{"compound": "reaction cyclo[C(C)CCHC(CC)CHCH]* → CCHC(CC)CHCHCC* on Ru(0001) precovered with 9.8 O per nm²", "system": "1.02 nm² cell", "method": "rev-vdW-DF2", "remark": "this method missed its lab check on clean surfaces' barriers; the layer rearranges into a higher form than its reference, and a lower one may exist", "activation barrier relative to the adsorbed reactant [eV]": 1.25}